Calculated properties

| compound | case | method | remark | quadrupole coupling eQVzz/h of ⁷³Ge [MHz] | net spin on the atom (in its Voronoi cell) [electrons] |
|---|---|---|---|---|---|
| quartz-type germanium dioxide | N–N defect pair (N_O–N_O), charge -1, spin 1/2, about C1 symmetry, nucleus: Ge with 3 O at 1.74 to 1.77 Å and 1 N at 1.81 Å, 1.81 Å from the atom with the most spin | r2SCAN on HSE06 geometries | this charge is never the stable one | 29.9 | -0.005 |